## interstitial nitrogen at the commensurate interface between Al₃Sc(111) and the titanium-terminated TiN(111) surface, Γ = 1/0.87 atoms/nm², 1:4 interface supercell, twisted by 0°, TiN lattice strained -3.4% and -3.4%
RPBE results
remark: not checked against measurements; an idealized interface, with no sites tried inside the TiN
segregation energy at the most stable site, relative to an interstitial site in bulk Al₃Sc (negative = favourable): -0.91 eV

## interstitial O at the Σ5 (310)[001] symmetric tilt grain boundary in L12 Al₃Sc, one impurity atom per 1.06 nm²
DFT-PBEsol results
remark: not checked against measurements
segregation energy at the most stable site, relative to an interstitial site in bulk Al₃Sc (negative = favourable): -0.84 eV

## interstitial C at the coincidence interface of Al3Sc(111) with Si-terminated 3C-SiC(111), most stable interstitial site, solute density one per 1.16 nm², cells matched 4:13 at the surfaces, in-plane twist 13.9°, SiC strains 4.1% and 4.1%
DFT-r2SCAN results
remark: not checked against measurements; an idealized interface, with no sites tried inside the SiC
E_segr vs interstitial solute in bulk Al₃Sc (<0 = bound): -0.76 eV

## interstitial H at the coincidence interface of Al3Sc(111) with Ru(0001), most stable interstitial site, one solute atom per 0.87 nm², matched at 3:13 surface cells, rotated by 16.1°, Ru strained by 2.7% and 2.7%
DFT-r2SCAN results
remark: not checked against measurements; an idealized interface, with no sites tried inside the Ru
E_segr vs interstitial solute in bulk Al₃Sc (<0 = bound): -0.64 eV

## interstitial H at the metastable form of the coincidence interface of Al3Sc(111) with N-terminated wurtzite AlN(000-1), Γ = 1/1.16 atoms/nm², 4:13 interface supercell, twisted by 13.9°, AlN lattice strained 3.2% and 3.2%
DFT-PBEsol results
remark: not checked against measurements; an idealized interface, with no sites tried inside the AlN; the clean interface may be only metastable
segregation energy at the most stable site, relative to an interstitial site in bulk Al₃Sc (negative = favourable): -1.09 eV